Calculated properties

Q: What does r2SCAN+rVV10 give for the etch step (*O)SiF3 + FNO(g) → *ONO + SiF4(g) (FNO breaking the last Si-O back bond; once the site has reacted with 2 HF) on a-SiO$_{2}$ surface with OH coverage of 4.1 nm⁻² (at the Si that starts bonded to F at 1.56, F at 1.57, F at 1.57 and O at 1.60 Å, whose 1.60 Å bond breaks, 1.45 nm² cell) (remark: one patch of a glass that a learned potential made; one site of one small amorphous model; the surface is metastable, as it has a lower form)?
A: The length of the new O-N bond in the product is 1.52 Å.